Calculated properties

reaction TiF$_{4}$(g) + Si$_{2}$H$_{6}$(g) → Ti(SiH$_{3}$)F$_{3}$(g) + SiH$_{3}$F(g)
functional: ωB97X-D3(BJ)
Ti-F distance (reacting bond in the first reactant): 1.74 Å
Ti-F Mayer bond order (reacting bond in the first reactant): 0.98
Hirshfeld charge on the Ti in the first reactant: 0.84 e
Si-Si distance (reacting bond in the second reactant): 2.33 Å
Si-Si Mayer bond order (reacting bond in the second reactant): 0.95
Hirshfeld charge on the Si at the reaction site in the second reactant: 0.2 e

amorphous Si$_{3}$N$_{4}$, surface groups: 4.3 NH$_{2}$/nm² + 4.3 NH/nm², MoCl5 adsorbed, surface cell area 1.16 nm², p = 10 Pa
functional: transition-state theory on r2SCAN+rVV10
remark: not checked against measurements; includes a surface proton's move; one patch of a glass that a learned potential made; the slab has a lower form
log10 of the equilibrium fractional coverage by the intact molecule, ignoring reactions (250 °C): 0.0

bare Ru(0001), reaction [I]* + Hf(NMe2)4 → NMe2* + [I]Hf(NMe2)3 (Hf(NMe2)4 = tetrakis(dimethylamido)hafnium) at a full inhibitor layer of iodoethane (bound by EtI → C2H4* + I* + ½ H2; 2.5 per nm²), 1.57 nm² cell, gas at 10 Pa
functional: transition-state theory on r2SCAN+rVV10
remark: not checked against measurements; from a constrained structure, not a true saddle; the products lie above the transition state; with estimated vibrations
log10 of the net rate per site in s⁻¹, ignoring competing reactions (150 °C): -17.1
log10 of the net rate per site in s⁻¹, ignoring competing reactions (250 °C): -13.9
log10 of the net rate per site in s⁻¹, ignoring competing reactions (350 °C): -12.6

wurtzite ZnO (No. 186), vacancy on the O sublattice, q = +2, defect density 1×10²⁰ cm⁻³, without phonon-carrier scattering, orientational average
functional: r2SCAN + T-matrix and Boltzmann transport
remark: this method missed its lab check on dopants that give free carriers; the defect's scattering is probably a little low; a lower structure may have been missed; this charge state may not be the stable one
lattice thermal conductivity at 300 K (free paths limited by boundaries to 20 nm): 8.44 W/(m K)
lattice thermal conductivity at 300 K (free paths limited by boundaries to 100 nm): 14.0 W/(m K)
lattice thermal conductivity at 300 K (free paths limited by boundaries to 1000 nm): 20.3 W/(m K)

an intermediate of the gas-phase oxidative addition Ni(PF3)3 + HI → NiHI(PF3)3, singlet, with both the old and the new bonds
functional: ωB97M-V//ωB97X-D3(BJ)
remark: not checked against measurements
enthalpy at 298 K relative to the separated reactants: -53.6 kJ/mol

amorphous SiO$_{2}$ functionalized with Si-CH$_{3}$ at 4.1 groups per nm², etch step (*O)3Si(CH3) + H2O(g) → (*O)3Si(OH) + CH4(g) (H2O replacing CH3), at the silicon atom originally bound to oxygen at 1.62, 1.64 and 1.67 Å and to carbon at 1.85 Å, with the 1.85 Å bond being cleaved, 1.45 nm² slab model
functional: RPBE//r2SCAN+rVV10
remark: r2SCAN+rVV10 missed its lab check on barriers; may include the release of crowding strain; one patch of a glass that a learned potential made; one site of one small amorphous model
activation barrier (from the adsorbed state): 2.16 eV
transition-state energy (relative to the separated reactants): 2.11 eV
reverse barrier (from the adsorbed products): 3.21 eV

InAs(110) clean surface, reaction P (adatom) + As (top layer) → P (top layer) + As (adatom) (an adatom's exchange into the top layer), 1.57 nm² surface cell
functional: RPBE//r2SCAN+rVV10
remark: not checked against measurements; a lower path may exist
activation barrier: 0.58 eV
reverse barrier: 0.65 eV
overall barrier (largest rise from any state to a later one): 0.64 eV

diamond (C), Ar interstitial defect
functional: DD-RSH-CAM
remark: the carriers may be the host's own; a lower state may be missing; this method missed its lab check
transition level above valence band (+2/+1): 1.08 eV
transition level below conduction band (+2/+1): 4.48 eV
transition level above valence band (+1/0): 1.57 eV
transition level below conduction band (+1/0): 3.99 eV

clean Co(0001), surface Co atom (bonded to 9 Co, and to C of the adsorbate; level with the adsorbate-free surface's top heavy atom; one of 3 alike) beside the adsorbed product of the step SiMe3* → SiMe2* + Me* (earlier: SiMe3(NMe2) dissociates at its bond to NMe2), surface coverage 1.19 nm⁻²
functional: PBEsol ΔSCF on r2SCAN+rVV10 geometries
remark: its lab check passed, but had no case like this; its calibration, in a metal, may not carry over; the product may have lower forms; about the mean of a spin-split line
core-level Co 2p3/2 binding energy (from the Fermi level, calibrated to one measured line): 778.20 eV

amorphous InGaZnO$_{4}$ cooled from the melt at 270 K/ps, Zn atom (neighbours O at 1.88, 1.88 and 2.00 Å; nearest metal Ga at 3.11 Å; 2.64 Å from the defect) at interstitial H (charge +1; as a hydroxyl; nearest metals Zn at 2.6 Å, In at 2.6 Å, In at 2.7 Å, Ga at 3.4 Å and Ga at 3.4 Å)
functional: LAK ΔSCF on r2SCAN geometries
remark: not checked against measurements; a learned potential made the glass; without the cell's charged background, about 0.2 eV higher per unit of positive charge
core-level Zn 2p binding-energy shift (relative to its element's mean in the defect-free film): 0.53 eV

diamond cubic Si (Fd-3m), Ga on Si's site next to Sn on Si's site, charge 0, spin 1/2, about C3v symmetry, nucleus: Si with 4 Si at 2.35 to 2.36 Å, 7.74 Å from the atom with the most spin, mean of 3 alike
functional: PBEsol on HSE06 geometries
remark: probably depends on the cell's size; the isotropic part lacks core polarization
isotropic ²⁹Si hyperfine coupling a: -2.47 MHz
axial ²⁹Si hyperfine coupling b (A∥ = a + 2b): -1.53 MHz

4H-SiC (No. 186), As on the Si site complexed with an O interstitial defect, 4H polytype, charge -1, on the Si site with 4 C at 1.88 to 1.89 Å, atom: O with 3 Si at 1.73 to 1.74 Å, part of the defect
functional: r²SCAN
Bader charge of O (ground state): -1.70 e